Simulation summary

Crystal & Case & Method & Remark & Result \\
\hline
hexagonal GaN & $\mathrm{V_{Ga}}$–$\mathrm{B_{Ga}}$, net magnetization 2 μB (q = +1), 3 μB (q = 0) & HISS & the same atoms are lower as another defect; may be a broken-symmetry spin state; the spin is unsure; such barriers missed their lab check, and real ones can be far lower & classical hole-capture energy barrier from the crossing of the configuration-coordinate curves, initial charge 0 0.12 eV; activation barrier for capture of a hole at charge 0, Marcus model 0.14 eV \\
C overlayer of adatoms on Si-terminated NbSi$_{2}$(10$\bar{1}$2) & cell cross-section 1.53 nm^2 & r2SCAN+rVV10//rev-vdW-DF2 & not checked against measurements; the surface itself rearranges; at best metastable in rev-vdW-DF2 & E$_{f}$ per adsorbate at 5.9 nm⁻² (average, referenced to CH$_{4}$(g) and H$_{2}$(g)) 2.32 eV; E$_{f}$ per adsorbate at 8.5 nm⁻² (average, referenced to CH$_{4}$(g) and H$_{2}$(g)) 2.35 eV \\
beta-Si$_{3}$N$_{4}$ & $\mathrm{Ta_{i}}$ center, charge +3, spin 1, about S6 symmetry, nucleus: Ta with 6 N at 2.34 Å, part of the defect and with the most spin & HSE & transition-metal guests' couplings missed their lab check; much of the isotropic part may be the PAW potential's error; the PAW potential made test molecules' isotropic parts too large; the orbital term is left out, and may be large; the isotropic part lacks core polarization; in a test radical the isotropic part was over 25% off the all-electron value & tantalum-181 hyperfine A-tensor principal value closest to zero -435 MHz; intermediate-magnitude principal value of the ¹⁸¹Ta hyperfine coupling tensor -435 MHz; ¹⁸¹Ta hyperfine tensor principal value of largest magnitude -435 MHz \\
gas-phase reaction SiCl3(iPr-amd) → SiCl3 + iPr-amd & iPr-amd: N,N'-diisopropylacetamidinato & a collision-limit estimate on PBE0-D3(BJ) & not checked against measurements & upper bound on log10(k∞/s⁻¹) at 200 °C -23.1; upper bound on log10(k∞/s⁻¹) at 300 °C -15.4; upper bound on log10(k∞/s⁻¹) at 400 °C -10.0 \\
hcp Ru(0001) / I4/mmm Pt2Si(112) junction & lowest layer listed first, 15 and 4 surface cells matched, strain within 1.9%, close-packed rows parallel & LAK + Landauer transport & the same calculation in r2SCAN missed its lab check on sharp joins of pure metals; an idealized interface & areal resistance 1.60 fΩ m²; average reflection probability R for electrons incident from the lower Ru side 77.0 %; mean reflection probability, electrons incident from upper Pt$_{2}$Si 49.1 %; Landauer G/A 0.3942 ×10¹⁵ S/m² \\
Σ55 (9-52)[11-2] symmetric tilt grain boundary in bcc Mo & - & RPBE & the same calculation in r2SCAN missed its lab check & grain boundary formation energy 1.986 J/m^2 \\
one W atom on free-standing pristine monolayer 1H-MoS2, at 6% biaxial tension & - & r2SCAN+rVV10 & this method missed its lab check & binding energy at the global-minimum site with respect to the free atom, positive if bound 5.73 eV; transition-state energy for penetration relative to the free atom -3.24 eV; lowest-energy-site energy with respect to bulk tungsten 2.63 eV; transition-state energy for passing through the sheet, relative to bulk W 5.12 eV \\
am-In$_{2}$O$_{3}$ & O atom (bonded to 4 In; 3.50 Å from the defect) at interstitial H (charge -1; as a hydroxyl; nearest metals In at 2.6 Å, In at 2.7 Å, In at 3.0 Å, In at 3.1 Å and In at 3.2 Å) & r²SCAN & not checked against measurements; a learned potential made the glass; it may ionize in a larger cell; metals trap two of the electrons, and in HSE06 such forms are almost never as stable as charge +1; includes a lasting rearrangement of the glass; without the cell's charged background, about 0.2 eV higher per unit of positive charge; with the core hole its sign may differ & O 1s BE shift (initial state only) vs. mean O BE of the defect-free film 0.28 eV; initial-state ΔBE(O 1s) vs. the same atom without the defect -0.05 eV \\